Computed values

Task: estimate the r2SCAN meta-GGA result for TiRu₄SiGe₂ (space group Pmmm, no. 47).
Answer: mean separation ⟨d⟩ between germanium and its 8 closest neighbors 2.596 Å

Task: estimate the DFT (PBEsol) result for Sb substituting for Nb in Sr2AlNbO6 (space group Fm-3m) (1 in 4).
Answer: substitution energy 5.08 eV